{"compound": "Ga5P2As3", "space_group": "I-4m2", "method": "DFT-r2SCAN", "cell volume per atom [Å³/atom]": 21.7}
{"compound": "C₂BiO₃", "space_group": "C2/m", "system": "-2.4% (100) biaxial strain", "method": "MACE-MPA-0+D3(BJ) (machine-learned potential)", "cell volume per atom [Å³/atom]": 14.1}
{"compound": "MgBe5S2Te4", "space_group": "P3m1", "system": "-3% uniaxial strain along [0001]", "method": "DFT-r2SCAN", "cell volume per atom [Å³/atom]": 21.0}
{"compound": "MgHgZnSe₃", "space_group": "P3m1", "method": "BLYP", "cell volume per atom [Å³/atom]": 28.7}
{"compound": "In₆P₂As₃Sb", "space_group": "P4̄m2", "method": "GFN1-xTB (tight binding)", "cell volume per atom [Å³/atom]": 28.5}
{"compound": "Ba₂HgO₂Br₂", "space_group": "C2/m", "method": "r2SCAN+D4", "cell volume per atom [Å³/atom]": 26.3}
{"compound": "Zn3GeN", "space_group": "Pm-3m", "method": "DFT-r2SCAN", "cell volume per atom [Å³/atom]": 14.1}
{"compound": "Sr₂NiAl", "space_group": "R3m", "method": "PET-OMat-S (machine-learned potential)", "cell volume per atom [Å³/atom]": 32.9}